r²SCAN+U run on Na2CaNiF6 (P21/c) finished: principal component of the electric field gradient at the sodium site = -0.85 ×10²¹ V/m², quadrupole asymmetry parameter for sodium = 0.61, magnitude of the Na quadrupole coupling constant = 2.13 MHz, highest Na NQR frequency = 1.13 MHz, principal component of the electric field gradient at the calcium site = 1.29 ×10²¹ V/m², quadrupole asymmetry parameter for calcium = 0.53
DFT-r2SCAN run on SrRh2Ga2 (I4/mmm) finished: principal component of the electric field gradient at the strontium site = -8.39 ×10²¹ V/m², quadrupole asymmetry parameter for strontium = 0.00, magnitude of the Sr quadrupole coupling constant = 61.8 MHz, highest Sr NQR frequency = 10.3 MHz, principal component of the electric field gradient at the rhodium site = 6.66 ×10²¹ V/m², quadrupole asymmetry parameter for rhodium = 0.00
DFT-r2SCAN run on Sc6Rh5Ge (Immm) finished: principal component of the electric field gradient at the germanium site = 0.92 ×10²¹ V/m², quadrupole asymmetry parameter for germanium = 0.76, magnitude of the Ge quadrupole coupling constant = 4.38 MHz, highest Ge NQR frequency = 0.695 MHz
DFT-r2SCAN run on CrMn2Fe5 (I4/mmm) finished: principal component of the electric field gradient at the chromium site = 0.36 ×10²¹ V/m², quadrupole asymmetry parameter for chromium = 0.00, magnitude of the Cr quadrupole coupling constant = 1.31 MHz, highest Cr NQR frequency = 0.657 MHz, principal component of the electric field gradient at the manganese site = 3.25 ×10²¹ V/m², quadrupole asymmetry parameter for manganese = 0.11
DFT-r2SCAN run on Pb2WO5 (C2/m) finished: principal component of the electric field gradient at the tungsten site = -8.64 ×10²¹ V/m², quadrupole asymmetry parameter for tungsten = 0.58
r²SCAN+rVV10 run on TlGdMnS3 (Cmcm) finished: principal component of the electric field gradient at the thallium site = 3.53 ×10²¹ V/m², quadrupole asymmetry parameter for thallium = 0.37, principal component of the electric field gradient at the gadolinium site = 8.97 ×10²¹ V/m², quadrupole asymmetry parameter for gadolinium = 0.44, magnitude of the Gd quadrupole coupling constant = 275 MHz, highest Gd NQR frequency = 142 MHz
DFT-r2SCAN run on PbAl2Ti2O8 (P-3) finished: principal component of the electric field gradient at the lead site = -1.06 ×10²¹ V/m², quadrupole asymmetry parameter for lead = 0.00, principal component of the electric field gradient at the aluminum site = -0.34 ×10²¹ V/m², quadrupole asymmetry parameter for aluminum = 0.00, magnitude of the Al quadrupole coupling constant = 1.20 MHz, highest Al NQR frequency = 0.360 MHz
DFT-r2SCAN run on MgAg2Au9 (P4/mmm) finished: principal component of the electric field gradient at the magnesium site = -0.09 ×10²¹ V/m², quadrupole asymmetry parameter for magnesium = 0.00, magnitude of the Mg quadrupole coupling constant = 0.457 MHz, highest Mg NQR frequency = 0.137 MHz, principal component of the electric field gradient at the silver site = 0.20 ×10²¹ V/m², quadrupole asymmetry parameter for silver = 0.00